Computed values

We ran revTPSS on a neutral Te vacancy (site 2 of 2) in Ge4SeTe3 [Pm, no. 6] (32-atom cell, μ_i = μ_i(pure element)) (remark: doubtful: it includes the strain energy of another functional's geometry) and found that its formation enthalpy is 1.92 eV. We ran HSE06+D3(BJ) on a neutral interstitial Xe atom in Mg2Al2Se3Te2 [P-3m1, no. 164] (63-atom cell, μ_i = μ_i(pure element)) (remark: doubtful: it includes the strain energy of another functional's geometry) and found that its formation enthalpy is 2.84 eV. When a neutral Co self-interstitial in Co9B2Ge4 [I-42m, no. 121] (30-atom cell, μ_i = μ_i(pure element)) is calculated with DFT-PBEsol, the formation enthalpy is 1.14 eV. We ran DFT-PBEsol on a neutral Si vacancy (site 2 of 3) in Ge3Si [P3, no. 143] (Ge-rich environment, 72 atoms per supercell) (remark: doubtful) and found that its formation enthalpy is 2.01 eV. We ran DFT (LDA) on a neutral S vacancy (site 6 of 7) in Hf3TiS7Se [Cm] (36-atom cell, from the pure elements) (remark: doubtful: it includes the strain energy of another functional's geometry) and found that its formation enthalpy is 3.04 eV. When a neutral interstitial H atom in BaSrSe2O6 [R-3, no. 148] (30-atom cell, μ_i = μ_i(pure element)) is calculated with DFT (r2SCAN), the formation enthalpy is 0.52 eV. We ran DFT (r2SCAN) on a neutral Pd vacancy (next to 12 Pd) in Pd7Ni [Fm-3m] (32-atom cell, Ni-rich) and found that its formation enthalpy is 1.25 eV. When a neutral Si-on-Ge antisite in SnGe4SiN8 [I-4, no. 82] (28-atom cell, μ_i = μ_i(pure element)) is calculated with DFT-PBEsol, the formation enthalpy is -2.32 eV. We ran N12 on a neutral Sb self-interstitial in Co2Sb3 [R-3c, no. 167] (Co-rich environment, 30 atoms per supercell) (remark: doubtful: it includes the strain energy of another functional's geometry) and found that its formation enthalpy is 1.92 eV. When a neutral interstitial Cu atom in NaAg2SbBr6 [R3, no. 146] (30-atom cell, μ_i = μ_i(pure element)) is calculated with hybrid DFT (HSE06) (remark: doubtful: it includes the strain energy of another functional's geometry), the formation enthalpy is 1.30 eV. We ran hybrid DFT (HSE06) on a neutral Bi vacancy (site 3 of 4) in Ge2Bi2Te5 [P1, no. 1] (36-atom cell, μ_i = μ_i(pure element)) (remark: doubtful: it includes the strain energy of another functional's geometry) and found that its formation enthalpy is 1.40 eV. When a neutral O vacancy (site 4 of 4) in CdSn3O4 [P2_1/m, no. 11] (32-atom cell, μ_i = μ_i(pure element)) is calculated with MACE-MPA-0 (machine-learned potential) (remark: doubtful: it includes the strain energy of another functional's geometry), the formation enthalpy is 3.74 eV.